Calculated properties

GaBNP in P6̄m2, ε_biax = +0.5% in the (0001) plane by r2SCAN+rVV10 -> hole conductivity effective mass (directional harmonic mean) 0.266 mₑ
Al3GaSe6 in R3 by LDA (remark: doubtful: the gap is so narrow that the bands may be inverted) -> hole conductivity effective mass (directional harmonic mean) 0.485 mₑ
PbZnSe₂ in Cm by rev-vdW-DF2 -> hole conductivity effective mass (directional harmonic mean) 0.294 mₑ
Y2Si2O7 in P21/m, +2% uniaxial strain along [100], other dimensions held by PBEsol -> hole conductivity effective mass (directional harmonic mean) 4.556 mₑ, strain energy per atom 2.496 meV per atom, applied uniaxial stress (σ > 0 for tension) 3.260 GPa
InGa₃P₄ in R3m, uniaxial [11̄00] strain of -2.4% by PBE -> hole conductivity effective mass (directional harmonic mean) 0.223 mₑ, strain energy per atom 4.693 meV per atom, applied uniaxial stress (σ > 0 for tension) -2.760 GPa
Li3TaO4 in Pmn21 by rSCAN (remark: doubtful) -> hole conductivity effective mass (directional harmonic mean) 3.599 mₑ
TiSi₃C₄ in P3m1, uniaxially strained by -4.5% along [112̄0], zero transverse strain by LDA -> hole conductivity effective mass (directional harmonic mean) 0.803 mₑ, strain energy per atom 31.67 meV per atom, applied uniaxial stress (σ > 0 for tension) -21.62 GPa
Tl₆SiGeF₁₄ in Cmmm by r2SCAN (remark: doubtful) -> hole conductivity effective mass (directional harmonic mean) 1.191 mₑ
Bi₃Te₂Se in P3m1, (0001)-plane biaxial strain: -2.4%, cell clamped out of plane by PBE+D3(BJ) (remark: doubtful: the gap is so narrow that the bands may be inverted) -> hole conductivity effective mass (directional harmonic mean) 0.131 mₑ
CdZnTe₂ in P3m1, ε_biax = -0.8% in the (0001) plane by PBE -> hole conductivity effective mass (directional harmonic mean) 0.186 mₑ, strain energy per atom 1.059 meV per atom, mean in-plane stress (negative in compression) -0.627 GPa
GaAl₂N₃ in Cm, uniaxial [100] strain of -3.6% by GLLB-SC -> hole conductivity effective mass (directional harmonic mean) 0.681 mₑ
MoSSe, sheet, +1.5% uniaxial strain in its plane, at right angles to a shortest lattice vector by PBE -> hole conductivity effective mass (directional harmonic mean) 3.625 mₑ, strain energy per atom 2.292 meV per atom, uniaxial stress (tension positive) 1.635 N/m